{"compound": "BPSG oxide with atomic ratios B/Si = 3/14 and P/Si = 2/14 (simulation cell Si28B6P4O75)", "system": "reaction B-O + H2 → B-H + H-O of one molecule with one B-O bond, for one 1.35 Å bond taken as typical, with O (linking 1 B and 1 Si at 142°) displaced from the attacked B (3-fold coordinated by O)", "method": "PBE0-D3(BJ) on r2SCAN+rVV10 geometries", "remark": "the glass is a bond-switching model", "computed E_LUMO − E_HOMO at Γ for the starting cell without the molecule [eV]": 7.81, "computed Γ-point electronic gap of the cell in the initial state (molecule in place, not yet reacted) [eV]": 7.86, "computed zone-centre energy gap of the cell at the reaction's saddle point [eV]": 7.74, "computed zone-centre energy gap of the cell at the product geometry [eV]": 7.77}
{"compound": "organosilicate glass (SiCOH) with CH2 as a quarter of its bridges (modelled as Si32C16O48H32)", "system": "reaction Si-C + H2 → Si-H + H-C of one molecule with one Si-C bond, at one 1.87 Å bond picked as typical, with the attacked Si bonded to 1 O and 3 C, and the leaving C to 2 H and 2 Si at angles of 109°, 110° and 116° to the bond", "method": "r2SCAN+rVV10", "remark": "the glass is a bond-switching model", "computed E_LUMO − E_HOMO at Γ for the starting cell without the molecule [eV]": 5.35, "computed Γ-point electronic gap of the cell in the initial state (molecule in place, not yet reacted) [eV]": 5.41, "computed zone-centre energy gap of the cell at the reaction's saddle point [eV]": 4.29, "computed zone-centre energy gap of the cell at the product geometry [eV]": 5.36}
{"compound": "OSG (SiCOH) with two methyl groups per three Si atoms (modeled as Si27C18O45H54)", "system": "reaction Si-O + CH3OH → Si-OCH3 + H-O of one molecule with one Si-O bond, one site selected for a low-lying transition state and product, d(Si–O) = 1.63 Å, ∠Si–O–Si = 126°, attacked Si with 4 O neighbors, leaving O with 2 Si", "method": "PBE0-D3(BJ) on r2SCAN+rVV10 geometries", "remark": "the glass is a bond-switching model", "computed E_LUMO − E_HOMO at Γ for the starting cell without the molecule [eV]": 7.88, "computed Γ-point electronic gap of the cell in the initial state (molecule in place, not yet reacted) [eV]": 7.16, "computed zone-centre energy gap of the cell at the reaction's saddle point [eV]": 7.90, "computed zone-centre energy gap of the cell at the product geometry [eV]": 7.90}
{"compound": "amorphous SiCN:H dielectric whose H atomic fraction is 39% (represented by Si36N22C28H54)", "system": "reaction Si-C + H2 → Si-H + H-C of one molecule with one Si-C bond, at a representative 1.89 Å Si–C bond, with the attacked Si coordinated by 1 N and 3 C, and the leaving C by 4 Si at 89°, 104° and 132° to that bond", "method": "PBE0-D3(BJ) on r2SCAN+rVV10 geometries", "remark": "the glass is a bond-switching model", "computed E_LUMO − E_HOMO at Γ for the starting cell without the molecule [eV]": 5.49, "computed Γ-point electronic gap of the cell in the initial state (molecule in place, not yet reacted) [eV]": 5.53, "computed zone-centre energy gap of the cell at the reaction's saddle point [eV]": 5.06, "computed zone-centre energy gap of the cell at the product geometry [eV]": 5.26}
{"compound": "a-SiC:H (42 at.% H, Si40C44H60)", "system": "reaction Si-C + HF → Si-F + H-C of one molecule with one Si-C bond, a single bond of length 1.9 Å selected for low TS energy, target Si bound to 4 C, departing C bound to 4 Si at 86°, 121° and 122° from the bond", "method": "PBE0-D3(BJ) on r2SCAN+rVV10 geometries", "remark": "the glass is a bond-switching model", "computed E_LUMO − E_HOMO at Γ for the starting cell without the molecule [eV]": 4.32, "computed Γ-point electronic gap of the cell in the initial state (molecule in place, not yet reacted) [eV]": 4.32, "computed zone-centre energy gap of the cell at the reaction's saddle point [eV]": 4.30, "computed zone-centre energy gap of the cell at the product geometry [eV]": 4.21}
{"compound": "glassy HfO2", "system": "reaction Hf-O + CH3OH → Hf-OCH3 + H-O of one molecule with one Hf-O bond, for a single typical 2.17 Å bond, target Hf 7-fold coordinated by O, leaving O 4-fold by Hf at 101°, 106° and 130° to the bond", "method": "PBE0-D3(BJ) on r2SCAN+rVV10 geometries", "remark": "a learned potential made the glass; the attacked bond doesn't fully break; a higher saddle may lie on the way", "computed zone-centre energy gap of the cell at the reaction's saddle point [eV]": 6.29}
{"compound": "glassy Al2O3", "system": "reaction Al-O + H2 → Al-H + H-O of one molecule with one Al-O bond, single typical site: bond length 1.79 Å, Al under attack with 5 O neighbors, departing O with 3 Al neighbors and angles to the bond of 121° and 129°", "method": "PBE0-D3(BJ) on r2SCAN+rVV10 geometries", "remark": "a learned potential made the glass; the attacked bond doesn't fully break", "computed zone-centre energy gap of the cell at the product geometry [eV]": 5.97}
{"compound": "amorphous MgSiO3", "system": "reaction Mg-O + HF → Mg-F + H-O of one molecule with one Mg-O bond, at one 3.05 Å bond picked as typical, with the attacked Mg bonded to 5 O, and the leaving O to 2 Si at angles of 77° and 149° to the bond", "method": "r2SCAN+rVV10", "remark": "a learned potential made the glass", "computed E_LUMO − E_HOMO at Γ for the starting cell without the molecule [eV]": 3.96, "computed Γ-point electronic gap of the cell in the initial state (molecule in place, not yet reacted) [eV]": 4.32}
{"compound": "glassy Nb2O5", "system": "reaction Nb-O + H2O → Nb-OH + H-O of one molecule with one Nb-O bond, representative scissile bond of 1.91 Å, attacked Nb center 5-fold coordinated by O, departing O 2-fold by Nb with a bond angle of 151°", "method": "PBE0-D3(BJ) on r2SCAN+rVV10 geometries", "remark": "a learned potential made the glass", "computed E_LUMO − E_HOMO at Γ for the starting cell without the molecule [eV]": 5.09, "computed Γ-point electronic gap of the cell in the initial state (molecule in place, not yet reacted) [eV]": 5.06}
{"compound": "organosilicate glass (SiCOH) with CH3/Si = 1/3 (Si30C10O55H30 model)", "system": "reaction Si-O + HCl → Si-Cl + H-O of one molecule with one Si-O bond, representative scissile bond of 1.62 Å, attacked Si center 4-fold coordinated by O, departing O 2-fold by Si with a bond angle of 137°", "method": "PBE0-D3(BJ) on r2SCAN+rVV10 geometries", "remark": "the glass is a bond-switching model; the highest of 2 saddles; a higher saddle may lie on the way", "computed zone-centre energy gap of the cell at the reaction's saddle point [eV]": 7.36}
{"compound": "OH-containing amorphous SiO2 (OH/Si molar ratio 1/6, cell composition Si36O75H6)", "system": "reaction Si-OH + H2 → Si-H + H2O of one molecule with one Si-OH bond, attack at Si in 4-fold O coordination, leaving O attached to 1 H and 1 Si with a bond angle of 118°, at one 1.62 Å bond selected for a low-energy TS", "method": "PBE0-D3(BJ) on r2SCAN+rVV10 geometries", "remark": "the glass is a bond-switching model", "computed E_LUMO − E_HOMO at Γ for the starting cell without the molecule [eV]": 8.32, "computed Γ-point electronic gap of the cell in the initial state (molecule in place, not yet reacted) [eV]": 8.26, "computed zone-centre energy gap of the cell at the reaction's saddle point [eV]": 7.00, "computed zone-centre energy gap of the cell at the product geometry [eV]": 8.40}
{"compound": "amorphous SiCN:H dielectric whose H atomic fraction is 21% (represented by Si46N32C26H28)", "system": "reaction Si-C + NH3 → Si-NH2 + H-C of one molecule with one Si-C bond, at a representative 1.91 Å Si–C bond, with the attacked Si coordinated by 2 N and 2 C, and the leaving C by 4 Si at 98°, 118° and 137° to that bond", "method": "PBE0-D3(BJ) on r2SCAN+rVV10 geometries", "remark": "the glass is a bond-switching model; this glass's gap and easiest reactions may be those of defects", "computed E_LUMO − E_HOMO at Γ for the starting cell without the molecule [eV]": 3.19, "computed Γ-point electronic gap of the cell in the initial state (molecule in place, not yet reacted) [eV]": 3.20, "computed zone-centre energy gap of the cell at the reaction's saddle point [eV]": 3.05, "computed zone-centre energy gap of the cell at the product geometry [eV]": 3.38}
{"compound": "x = 1.5 composition of a-SiOₓ modeled by Si44O66", "system": "reaction Si-Si + NH3 → Si-NH2 + H-Si of one molecule with one Si-Si bond, one scissile bond of 2.42 Å chosen for a low-energy transition state, 2 O and 2 Si around the attacked Si, 2 O and 2 Si around the leaving Si at 101°, 105° and 125° to the scissile bond", "method": "PBE0-D3(BJ) on r2SCAN+rVV10 geometries", "remark": "the glass is a bond-switching model; the search may have missed a lower form", "computed zone-centre energy gap of the cell at the reaction's saddle point [eV]": 3.14}
{"compound": "amorphous SiBCN with 8% H (modelled as Si28B24N54C8H10)", "system": "reaction Si-N + NH3 → Si-NH2 + H-N of one molecule with one Si-N bond, at one 1.75 Å bond picked as typical, with the attacked Si bonded to 4 N, and the leaving N to 3 Si at angles of 99° and 125° to the bond", "method": "PBE0-D3(BJ) on r2SCAN+rVV10 geometries", "remark": "the glass is a bond-switching model; this glass's gap and easiest reactions may be those of defects; the attacked bond doesn't fully break", "computed zone-centre energy gap of the cell at the reaction's saddle point [eV]": 3.78}
{"compound": "a-SiO2 (normal density, bond-switching model)", "system": "reaction Si-O + H2O → Si-OH + H-O of one molecule with one Si-O bond, representative scissile bond of 1.61 Å, attacked Si center 4-fold coordinated by O, departing O 2-fold by Si with a bond angle of 166°", "method": "PBE0-D3(BJ) on r2SCAN+rVV10 geometries", "remark": "the glass is a bond-switching model; the attacked bond doesn't fully break", "computed zone-centre energy gap of the cell at the product geometry [eV]": 8.06}
{"compound": "glassy Ta2O5", "system": "reaction Ta-O + HF → Ta-F + H-O of one molecule with one Ta-O bond, single typical site: bond length 2.07 Å, Ta under attack with 6 O neighbors, departing O with 3 Ta neighbors and angles to the bond of 106° and 106°", "method": "PBE0-D3(BJ) on r2SCAN+rVV10 geometries", "remark": "a learned potential made the glass; the attacked bond doesn't fully break; a higher saddle may lie on the way", "computed zone-centre energy gap of the cell at the reaction's saddle point [eV]": 5.46}